DFT results

compound  space group  functional  bulk modulus B [GPa]
SrLaAgSi₃  Fmmm  DFT-r2SCAN  74
Pd₃Pt₃Ga₂  Pmmm  DFT-r2SCAN  207